Simulation summary

According to HSE06, an interstitial nickel atom in corundum (alumina) (charge +3, spin 1/2, about Ci symmetry, nucleus: O with 4 Al at 1.84 to 1.99 Å, 4.63 Å from the atom with the most spin, mean of 2 alike) has a principal ¹⁷O hyperfine value (smallest in size) of -0.85 MHz, a principal ¹⁷O hyperfine value (middle in size) of -0.86 MHz, a principal ¹⁷O hyperfine value (largest in size) of -2.96 MHz and a core-polarization part of the isotropic ¹⁷O hyperfine coupling of 0.45 MHz.
According to HSE06, F on O's site next to N on O's site in monoclinic ZrO2 [P21/c] (charge +1, spin 1/2, on the O site with 3 Zr at a mean 2.09 Å and the O site with 3 Zr at a mean 2.09 Å, about C1 symmetry, nucleus: O with 3 Zr at 2.06 to 2.15 Å, 2.87 Å from the atom with the most spin) (remark: this charge is never the stable one) has a principal ¹⁷O hyperfine value (smallest in size) of -0.78 MHz, a principal ¹⁷O hyperfine value (middle in size) of -1.01 MHz, a principal ¹⁷O hyperfine value (largest in size) of -11.2 MHz and a core-polarization part of the isotropic ¹⁷O hyperfine coupling of 2.73 MHz.
At the HSE06 level, a lutetium substitutional on hafnium complexed with a zirconium substitutional on hafnium in monoclinic hafnium oxide (charge +1, spin 1, about C1 symmetry, nucleus: O with 1 Zr at 2.07 Å, 1 Hf at 2.10 Å, 1 O at 2.34 Å and 1 Lu at 2.43 Å, 2.95 Å from the atom with the most spin) shows a principal ¹⁷O hyperfine value (smallest in size) of 11.0 MHz, a principal ¹⁷O hyperfine value (middle in size) of 12.4 MHz, a principal ¹⁷O hyperfine value (largest in size) of -103 MHz and a core-polarization part of the isotropic ¹⁷O hyperfine coupling of 32.8 MHz.
At the HSE06 level, a carbon substitutional on oxygen complexed with a titanium substitutional on gallium in monoclinic gallium oxide (charge 0, spin 1/2, on the Ga site with 6 O at a mean 2.00 Å and the O site with 3 Ga at a mean 1.87 Å, about Cs symmetry, nucleus: O with 2 Ga at 1.85 to 2.00 Å and 1 Ti at 1.92 Å, 2.89 Å from the atom with the most spin, mean of 2 alike) (remark: this charge is never the stable one) shows a principal ¹⁷O hyperfine value (smallest in size) of 1.89 MHz, a principal ¹⁷O hyperfine value (middle in size) of 2.10 MHz, a principal ¹⁷O hyperfine value (largest in size) of -8.33 MHz and a core-polarization part of the isotropic ¹⁷O hyperfine coupling of 2.47 MHz.
According to HSE06, a magnesium substitutional on silicon complexed with an interstitial lithium atom in low quartz (silica) (charge 0, spin 1/2, about C1 symmetry, nucleus: O with 1 Si at 1.67 Å and 1 Mg at 1.99 Å, with the most spin) has a principal ¹⁷O hyperfine value (smallest in size) of 87.8 MHz, a principal ¹⁷O hyperfine value (middle in size) of 89.0 MHz, a principal ¹⁷O hyperfine value (largest in size) of -307 MHz and a core-polarization part of the isotropic ¹⁷O hyperfine coupling of 109 MHz.
According to HSE06, a germanium substitutional on yttrium complexed with an interstitial hydrogen atom in cubic yttrium oxide [Ia-3] (charge +1, spin 1/2, on the Y site with 6 O at a mean 2.28 Å, about C1 symmetry, nucleus: O with 1 Ge at 1.81 Å and 3 Y at 2.33 to 2.53 Å, 1.81 Å from the atom with the most spin) (remark: this charge is never the stable one) has a principal ¹⁷O hyperfine value (smallest in size) of -19.9 MHz, a principal ¹⁷O hyperfine value (middle in size) of -20.1 MHz, a principal ¹⁷O hyperfine value (largest in size) of -53.3 MHz and a core-polarization part of the isotropic ¹⁷O hyperfine coupling of 8.43 MHz.
According to HSE06, Ti on Mg's site next to a vacancy of Mg in MgO [Fm-3m] (charge -2, spin 1, about C2v symmetry, nucleus: O with 5 Mg at 2.02 to 2.11 Å and 1 Ti at 2.20 Å, 2.2 Å from the atom with the most spin, mean of 2 alike) has a principal ¹⁷O hyperfine value (smallest in size) of -0.37 MHz, a principal ¹⁷O hyperfine value (middle in size) of -0.62 MHz, a principal ¹⁷O hyperfine value (largest in size) of 4.60 MHz and a core-polarization part of the isotropic ¹⁷O hyperfine coupling of 1.54 MHz.
According to HSE06, Al on La's site next to a vacancy of O in hexagonal La2O3 [P-3m1] (charge +1, spin 1/2, on the O site with 6 La at a mean 2.73 Å, about Cs symmetry, nucleus: O with 1 Al at 1.80 Å and 3 La at 2.52 to 2.68 Å, 5.4 Å from the atom with the most spin, mean of 2 alike) has a principal ¹⁷O hyperfine value (smallest in size) of -5.81 MHz, a principal ¹⁷O hyperfine value (middle in size) of -5.97 MHz, a principal ¹⁷O hyperfine value (largest in size) of -10.2 MHz and a core-polarization part of the isotropic ¹⁷O hyperfine coupling of 0.98 MHz.